DFT results

According to linear response in LDA, BeB₂ [No. 191] has a max. Stoner factor of 0.34.